Calculated properties

transition-state theory on optB88-vdW//r²SCAN+rVV10 predicts that Si2H6 adsorbed on dried amorphous SiO2, with strained, exposed Si and 1.4 free OH per nm² (1.45 nm² cell, gas at 10 Pa) (remark: not checked against measurements; a lower, reacted state exists; one patch of a glass that a learned potential made; the slab has a lower form) has a log10 θ_eq of the intact molecule at 250 °C, neglecting reactions of -5.7.
transition-state theory on optB88-vdW//r²SCAN+rVV10 gives trimethylaluminium adsorbed on a full inhibitor layer of acetic acid (bound by AcOH → C2H3O2* + ½ H2; 7.4 per nm²), less one molecule per cell, on clean W(110) surface (supercell area 1.48 nm², p_gas = 10 Pa) (remark: not checked against measurements; a better pose may have been missed; the inhibitors move aside, over an unknown barrier; with estimated vibrations) a log10 θ_eq of the intact molecule at 250 °C, neglecting reactions of -13.3.
transition-state theory on rev-vdW-DF2//r²SCAN+rVV10 gives methoxytrimethylsilane adsorbed on amorphous Si3N4 with 4.3 NH2 and 4.3 NH per nm² (1.16 nm² cell, gas at 10 Pa) (remark: not checked against measurements; one patch of a glass that a learned potential made; the slab has a lower form) a log10 θ_eq of the intact molecule at 250 °C, neglecting reactions of -8.0.
transition-state theory on optB88-vdW//r²SCAN+rVV10 gives dicarbonyl(cyclopentadienyl)(ethyl)ruthenium adsorbed on clean Ru(0001) surface (supercell area 1.01 nm², p_gas = 10 Pa) (remark: not checked against measurements) a log10 θ_eq of the intact molecule at 250 °C, neglecting reactions of 0.0.
transition-state theory on HSE06-D3(BJ)//r²SCAN+rVV10 predicts that MoO2Cl2 adsorbed on a full inhibitor layer of HCOOH (bound by HCOOH + OH* → CHO2* + H2O; 4.5 per nm²) on amorphous Al2O3 with 7.2 OH per nm² (1.11 nm² cell, gas at 10 Pa) (remark: not checked against measurements; one patch of a glass that a learned potential made; the slab has a lower form; with estimated vibrations) has a log10 θ_eq of the intact molecule at 400 °C, neglecting reactions of -5.7.